First-principles data

r²SCAN+rVV10 on r²SCAN geometries run on copper (Fm-3m, #225), (111) cleavage through a layer of substitutional Li on Cu sites, 4.52 Li atoms/nm² (1 per 4 primitive surface cells), charge-neutral supercell, cleaved between atomic layers 2.06 Å apart (remark: not checked against measurements) finished: relaxed work of separation (both faces together) = 3.36 J/m²